Calculated properties

Task: estimate the DFT-r2SCAN result for BaCo2NbN3 in Pmc21 (remark: the magnetic order is undecided).
Answer: magnetization M 0.43 μ_B/atom

Q: What does DFT-r2SCAN give for MoRu3P2 in #26?
A: The magnetization M is 0.00 μ_B/atom.

Task: estimate the DFT-r2SCAN result for Ca3RuInP4 in C2/m.
Answer: magnetization M 0.00 μ_B/atom

Task: estimate the DFT-r2SCAN result for Ba2MoN2 in #82 (remark: the magnetic order is undecided).
Answer: magnetization M 0.02 μ_B/atom